Calculations on Ca5Hg3 (space group I4/mcm) (r2SCAN structure) with PBEsol + Boltzmann transport with a constant mean free path (remark: the same calculation in r2SCAN missed its lab check) yield an ordinary R$_H$ (B ∥ a, B → 0, 295 K) of -1.19 ×10⁻¹⁰ m³/C, an ordinary Hall resistivity per unit field ρ$_H$/B at 295 K for weak B along c (negative for electron-like conduction) of -1.68 ×10⁻¹⁰ m³/C and an orientationally averaged weak-field ordinary Hall coefficient at 295 K of -1.35 ×10⁻¹⁰ m³/C.

With a collision-limit estimate on CCSD(T)//PBE0-D3(BJ), we obtain for the gas-phase reaction ReCp(CO)2(CNMe) → ReCp(CO)2 + CNMe (CNMe: methyl isocyanide) (remark: not checked against measurements) an upper-bound log10 k(p→∞) at 200 °C, with k in s⁻¹ of -13.3, an upper-bound log10 k(p→∞) at 300 °C, with k in s⁻¹ of -7.9 and an upper-bound log10 k(p→∞) at 400 °C, with k in s⁻¹ of -4.1.

Calculations on the hcp Ru(0001) / Sc-terminated CrB-type ScSi(010) junction (ordered bottom → top, 9:4 lateral supercell, strained ≤2.1%, close-packed directions in parallel) with GGA-PBEsol (remark: the same calculation in r2SCAN missed its lab check; an idealized interface; a lower structure may exist) yield a work of adhesion of ScSi on Ru of 3.31 J/m^2.

With LAK + Boltzmann transport with a constant relaxation time, we obtain for SnPtCa (space group Pnma) (r2SCAN-optimized geometry with lattice parameters b < a < c) (remark: the same calculation in r2SCAN missed its lab check on Hall coefficients for a constant mean free path; the mean Hall coefficient's sign depends on the scattering that is assumed) an ordinary R$_H$ (B ∥ a, B → 0, 295 K) of 4.32 ×10⁻¹⁰ m³/C, a low-field ordinary Hall constant at 295 K for a field applied along the b direction (positive if hole-like) of -2.86 ×10⁻¹⁰ m³/C, an ordinary Hall resistivity per unit field ρ$_H$/B at 295 K for weak B along c (negative for electron-like conduction) of -0.289 ×10⁻¹⁰ m³/C and an orientationally averaged weak-field ordinary Hall coefficient at 295 K of 0.389 ×10⁻¹⁰ m³/C.

With r²SCAN + transition-state theory, we obtain for interstitial H in non-crystalline Ga-Zn oxide of metal ratio Ga:Zn = 5:1 (174-atom supercell, sample 3) (remark: a learned potential made the glass; the activation energy is too high, to judge by measurements) a log₁₀(D / cm² s⁻¹) at 100 °C for E$_F$ = E$_{CBM}$, including trapping at q = -1 of -18.7, a log₁₀(D / cm² s⁻¹) at 200 °C for E$_F$ = E$_{CBM}$, including trapping at q = -1 of -15.0, a log₁₀(D / cm² s⁻¹) at 300 °C for E$_F$ = E$_{CBM}$, including trapping at q = -1 of -12.6 and a log₁₀(D / cm² s⁻¹) at 400 °C for E$_F$ = E$_{CBM}$, including trapping at q = -1 of -10.9.

With harmonic transition-state theory on optB88-vdW//rev-vdW-DF2, we obtain for H$_2$_ads → 2 H_ads on Ru(0001) (C$_2$H$_5$ precoverage = 3.9 nm⁻²) (simulation cell of 1.02 nm² in the surface plane) (remark: the same calculation in rev-vdW-DF2 missed its lab check on clean surfaces' barriers) a base-10 logarithm of the per-site reverse rate constant in s⁻¹ at 300 °C and unit coverages of 8.3 and a log10 of the reactive sticking probability at 300 °C, assuming no blocking by the layer of 0.0.

With DFT-LDA, we obtain for rutile TiO2 ((110) film strained 25% of the way to the lattice of RhO2, space group Cmmm, the ideal rutile cell's axes a ≤ b) (remark: not checked against measurements) a unit-cell edge length a of 4.527 angstrom, a b of 4.527 angstrom, a cell parameter along the c axis of 2.955 angstrom, a V/Z of 30.27 Å3 and a largest departure of a unit-cell angle from 90° of 0.2 degrees.

With transition-state theory on HSE06-D3(BJ)//r²SCAN+rVV10, we obtain for HfCl4 adsorbed on a full inhibitor layer of hexanethiol (bound by HexSH + OH* → C6H13S* + H2O; 4.2 per nm²) on a-HfO$_2$ (6.7 OH/nm²) (in-plane cell area 1.19 nm², pressure of the gas 10 Pa) (remark: not checked against measurements; one patch of a glass that a learned potential made; the adsorbed precursor has a lower state, perhaps behind a barrier; with estimated vibrations) a log10 of the equilibrium fractional coverage of the molecular (non-dissociated) precursor state at 250 °C, ignoring its reactions of -3.1.

With r²SCAN+rVV10, we obtain for perovskite BaTiO3 with 7 Hf for Ti in 8 formula units (one quasi-random cell, stress-free, space group Pm-3m) (remark: not checked against measurements) a maximum atomic displacement of O relative to its ideal position of 0.06 angstrom.

Calculations on Ge at the Σ13 (431)[$\bar{1}$11] symmetric tilt grain boundary in bcc Mo (solute coverage of one atom per 1.01 nm²) with r²SCAN (remark: this method missed its lab check) yield an energy change on moving the solute from a substitutional site in bulk Mo to the most stable segregation site of -0.73 eV.

Calculations on Cl substituting for Si at the coincidence interface of B20 CoSi(001) with Ta-terminated WC-type TaN(0001) (interfacial solute density of one atom per 1.54 nm², 8:21 surface cells in coincidence at 0°, TaN side strained by -0.5% and -1.5%) with RPBE (remark: the same calculation in r2SCAN missed its lab check; an idealized interface, with no sites tried inside the TaN; the interface was relaxed in a higher electronic state; the host has moments that may be an artifact; the conductor would break within itself first) yield a free-surface minus interface segregation energy per solute atom (Rice-Wang, negative = embrittling), with the solute on the CoSi fracture surface of -2.76 eV.

Calculations on a-In-Ga-Zn-O (In:Ga:Zn = 1:4:1) containing an H_i defect (174-atom supercell, sample 5) with DD-PBE0 + transition-state theory with r²SCAN prefactors (remark: a learned potential made the glass; the activation energy is too high, to judge by measurements) yield an Arrhenius E$_a$ of defect diffusivity D, charge +1, 100–400 °C of 1.57 eV and a log10 of the diffusion prefactor in cm²/s (charge +1, 100 to 400 °C) of -0.7.

Calculations on the gas-phase reaction RuO2 → RuO + O with ωB97M(2)//PBE0-D3(BJ) (remark: not checked against measurements; far from the other functionals; spin-orbit coupling is treated only roughly) yield a bond dissociation enthalpy (BDE) at 298 K of 569.2 kJ mol⁻¹.

With r²SCAN, we obtain for an In atom (neighbours O at 2.10, 2.14, 2.14, 2.23, 2.24 and 2.45 Å; nearest metal Ga at 3.09 Å; 2.8 Å from the defect) at interstitial H (charge 0; as H on metal; nearest metals Zn at 1.7 Å, Zn at 1.9 Å, Zn at 2.7 Å, In at 2.8 Å and Zn at 2.8 Å) in a-InGaZnO (In:Ga:Zn = 1:3:2) (remark: a learned potential made the glass; this form is never the stable one in HSE06) a s-projected atomic spin population (PAW sphere) of -0.001 electrons, a p-electron spin moment of the atom within its PAW sphere of -0.001 electrons and a d-projected spin population within the atomic PAW sphere of 0.000 electrons.

With RPBE//r²SCAN+rVV10, we obtain for the reaction N-SiH(NMe2)2* + H → N-Si(NMe2)2* + H2 (hydrogen abstraction by a radical; following N-H* + SiH(NMe2)3 → N-SiH(NMe2)2* + HNMe2; the grafted Si is bonded to one NH of the surface) on β-Si$_3$N$_4$ (0001) surface with NH$_2$ and NH densities of 6.0 and 6.0 nm⁻², respectively (1.50 nm² slab cell) (remark: not checked against measurements; no saddle was found) a ΔE‡_overall, largest rise from any state to a subsequent one, desorption step included of 0.00 eV.

Calculations on the reaction [C4H9O3P]H* + Ru(EtCp)2 → [C4H9O3P]Ru(EtCp)* + EtCpH (Ru(EtCp)2 = bis(ethylcyclopentadienyl)ruthenium) at a full inhibitor layer of butylphosphonic acid (bound by BuPO3H2 + OH* → PC4H10O3* + H2O; 4.7 per nm²) on a-Ta$_2$O$_5$ (4.7 OH/nm²) (in-plane cell area 1.27 nm², pressure of the gas 10 Pa) with transition-state theory on rev-vdW-DF2//r²SCAN+rVV10 (remark: not checked against measurements; from a constrained structure, not a true saddle; one patch of a glass that a learned potential made; the slab has a lower form; with estimated vibrations) yield an Arrhenius activation energy of the reaction from the adsorbed state at 250 °C of 6.08 eV, a base-10 logarithm of the unimolecular rate constant from the adsorbed state in s⁻¹ at 250 °C of -46.5 and a log10 of the fraction of impinging molecules that react at 250 °C of -59.9.

With rev-vdW-DF2, we obtain for the reaction NH3* + O* → NH2* + OH* on Cu(111) (remark: not checked against measurements) a reaction energy E$_{rxn}$, non-interacting separate adsorbates of -0.02 eV.

With optB88-vdW//rev-vdW-DF2, we obtain for Rh(PF$_3$)$_3$ adsorbed on the Al/Rh-terminated RhAl(110) surface (remark: the same calculation in rev-vdW-DF2 missed its lab check) a formation energy taking Rh(s), HF(g), PH$_3$(g) and H$_2$(g) as the reference states of -8.22 eV.

Calculations on single Zn atom on freestanding h-BN monolayer with a 21.8° tilt grain boundary of pentagon-heptagon (5-7) pairs containing N-N bonds (binding site reached from above, in-plane periodic sheet, 96 atoms per cell excluding the adatom) with r²SCAN+rVV10 (remark: the cell has a second, opposite boundary) yield a HOMO level, with the atom-side vacuum level as zero of -5.44 eV and a lowest unoccupied level relative to vacuum on the atom side of -2.09 eV.

With scalar-relativistic Hartree-Fock, we obtain for a free pair of neutral titanium and rubidium atoms (lowest-energy state found, zero impact parameter, as a function of c.m. collision energy) (remark: not checked against measurements) a minimum interatomic separation R$_{min}$ in a collision at 3000 eV of 0.3871 angstrom.

Calculations on wurtzite-type GaN containing Zr at 6.25% of cation sites and charge-balancing cation vacancies at 2.08% of cation sites (fully relaxed Ga$_{44}$Zr$_3$N$_{48}$ supercell, one special quasi-random structure) with GGA-PBEsol (remark: not checked against measurements) yield a unit-cell edge length a of 3.212 angstrom and a unit-cell edge c of 5.202 angstrom.

With transition-state theory on optB88-vdW//r²SCAN+rVV10, we obtain for the reaction HfCp2Cl2 → Hf(C5H5)2Cl* + Cl* (HfCp2Cl2 = dichlorobis(cyclopentadienyl)hafnium) on hydroxylated monoclinic ZrO$_2$($\bar{1}$11) with 4.5 bridging OH nm⁻² (in-plane cell area 1.33 nm², pressure of the gas 10 Pa) (remark: r2SCAN+rVV10 missed its lab check on sticking probabilities; includes a rearrangement of the surface) an Arrhenius activation energy of the reaction from the adsorbed state at 250 °C of 0.15 eV, a base-10 logarithm of the unimolecular rate constant from the adsorbed state in s⁻¹ at 250 °C of 10.8 and a base-10 logarithm of the per-site forward rate in s⁻¹ at 250 °C, assuming no reverse reaction of 4.1.

Calculations on Ta(CH$_3$O)$_3$(NH$_3$)_ads → Ta(CH$_3$OH)(CH$_3$O)$_2$(NH$_2$)_ads on TaN(10$\bar{1}$1) (ε phase, N surface termination) with harmonic transition-state theory on optB88-vdW//rev-vdW-DF2 (remark: the same calculation in rev-vdW-DF2 missed its lab check on barriers; the barrier may be too low, as DFT didn't follow the whole path) yield a log10 of the forward rate constant in s⁻¹ at 200 °C of 0.9, a log10 of the forward rate constant in s⁻¹ at 300 °C of 3.2, a log10 of the forward rate constant in s⁻¹ at 400 °C of 4.8 and a log10 k$_r$ (s⁻¹) for the reverse reaction at 300 °C of 7.9.

Calculations on Si on C's site next to vanadium (V, which isn't a vacancy) on Si's site in 4H-SiC (space group P63mc) (4H polytype, charge +2, Cs symmetry, local vibrational mode: the 2nd highest of 5, mostly of atoms other than the defect's Si, in a phonon gap) with r²SCAN yield a higher of the kinetic energy distribution (KED) fractions for the 2 carbon atoms 1.92 Å from the defect's silicon of 0.25, a normalised kinetic energy distribution (KED) weight of the C atom contributing more to the mode out of 2 nearby of 0.22, a mode KE fraction on one C at 1.92 Å from defect Si (lower of 2 values) of 0.15, a modal KE fraction (nearby C, lower value of 2) of 0.08 and a fraction of the mode's kinetic energy localized on the defect's Si atom of 0.04.